DFT results

InCl3 adsorbate on the clean (110) surface of tungsten, coverage 0.88 per nm², reacted: split into In (on W) and 3 × Cl (on W), 3 In-Cl bonds opened / r2SCAN+rVV10 / shortest interfacial In-W bond, adsorbate In to substrate W 2.80 angstrom / shortest interfacial Cl-W bond, adsorbate Cl to substrate W 2.48 angstrom